First-principles data

Sb<sub>3</sub>AlNAs<sub>3</sub> [#8], biaxial ε<sub>∥</sub> = +1.5%, (001) plane / GGA-PBEsol / lowest optical phonon at the zone centre (negative if imaginary): 28.60 cm⁻¹
CdHg<sub>5</sub>S<sub>2</sub>Se<sub>4</sub> [#1] / r2SCAN+D3(BJ) / volume: 28 Å³ per atom